The C_O–N_O center in monoclinic ZrO2 (charge 0, spin 1/2, on the O site with 4 Zr at a mean 2.21 Å and the O site with 3 Zr at a mean 2.09 Å, about C1 symmetry, nucleus: Zr with 5 O at 2.03 to 2.46 Å, 1 C at 2.13 Å and 1 N at 2.15 Å, 2.15 Å from the atom with the most spin) was studied in HSE06 hybrid DFT (remark: this charge is never the stable one; the isotropic part is numerically unsure by about 3 MHz; the isotropic part lacks core polarization), where its isotropic ⁹¹Zr hyperfine coupling a equals 10.2 MHz.